Computed values

When a Zn atom (bonded to 4 O; 2.35 Å from the defect) at interstitial H (charge -1; as a hydroxyl; nearest metals Zn at 2.4 Å, In at 2.5 Å, Zn at 2.6 Å, In at 2.6 Å and Zn at 2.8 Å) in amorphous In-Zn oxide (In:Zn = 1:3) is calculated with r2SCAN (remark: such values missed their lab check; a learned potential made the glass; metals trap two of the electrons, and in HSE06 such forms are almost never as stable as charge +1; includes a lasting rearrangement of the glass), the C_Q(⁶⁷Zn) is -17.3 MHz and the η (EFG) is 0.30.